Calculated properties

LaIrAl3, (100)-oriented film, thickness ≈ 9 Å, Ga substituted for the outermost Al by rMS-RPBEl => E_vac − EF 3.69 eV
α-MoB2 (11-20) surface (space group P6/mmm), 6.0 Å thin film by r²SCAN+rVV10 => E_vac − EF 5.38 eV
monoclinic TiTa2Ge3Si3 (0 0 1) surface (space group C2), 20.0 Å thin film by r²SCAN+rVV10 => E_vac − EF 4.29 eV
rhombohedral Ta2W5 (0001) surface (space group R-3m), 6.4 Å thin film by HSE06 => E_vac − EF 4.29 eV
Ti2TaGe2 (space group P4/mbm), (100) surface, 13.5 Å film by r²SCAN+D3(BJ)-ATM => E_vac − EF 4.22 eV
tetragonal NbVRu2 (1 1 0) surface (space group P4/mmm), 6.2 Å thin film by LDA => E_vac − EF 4.61 eV
tetragonal Y3CBi (1 0 0) surface (space group P4/mbm), 10.3 Å thin film by SG4 => E_vac − EF 2.71 eV
tetragonal RuRh2Pt (1 0 0) surface (space group I4/mmm), 9.5 Å thin film by optB86b-vdW => E_vac − EF 5.40 eV
tetragonal Sr4Mg5La (1 1 0) surface (space group P4/mmm), 8.6 Å thin film by HSE12s => E_vac − EF 2.83 eV
Ca2MnI6, Ag atom occupying a Mn lattice site in a sheet, 1/4 substitution by LDA => E_vac − EF 6.38 eV
Hf2AsP (space group R-3m), (10-10) surface, 4.3 Å film by HSE06 => E_vac − EF 4.07 eV
NiPS (space group P21/c), (010) surface, 10.9 Å film by PBEsol => E_vac − EF 5.31 eV
monoclinic CoAu3Cu2Sn6 (1 0 0) surface (space group C2/m), 19.4 Å thin film by HISS => E_vac − EF 4.79 eV
TiV6Mn2 (space group C2/m), (100) surface, 8.8 Å film by r²SCAN+rVV10 => E_vac − EF 4.20 eV
rhombohedral TaVCrC2 (11-20) surface (space group R3m), 8.9 Å thin film by optPBE-vdW => E_vac − EF 4.18 eV
NbCo3, (0001)-oriented film, thickness: approx. 14 Å by r²SCAN (remark: doubtful) => E_vac − EF 4.90 eV
NiAs-type IrSn (0 1 0) surface, 10.3 Å thin film by PBEsol => E_vac − EF 4.47 eV
Ti2TaZn (space group P4/mmm), (110) surface, 4.5 Å film by r²SCAN => E_vac − EF 4.33 eV
Nb2VC2, (001)-oriented film, ca. 11 Å thick, in the ordered crystal's own setting, outermost V sites occupied by Cr by MS-B86bl => E_vac − EF 3.63 eV
monoclinic Sr3Al2Ge4 (1 1 0) surface (space group C2/m), 7.9 Å thin film by PBEsol => E_vac − EF 3.06 eV
Ta2Ru3Al (space group P4/mmm), (101) surface, 8.8 Å film by AM05 => E_vac − EF 3.29 eV
tetragonal Mg4RhCu (1 0 0) surface (space group I422), 6.3 Å thin film by r²SCAN => E_vac − EF 3.43 eV
TaGe2 (space group P6222), (11-20) surface, 6.6 Å film by vdW-DF3-opt1 => E_vac − EF 4.42 eV
tetragonal YTi2Ga2 (1 0 0) surface (space group I4/mmm), 6.0 Å thin film by r²SCAN => E_vac − EF 3.66 eV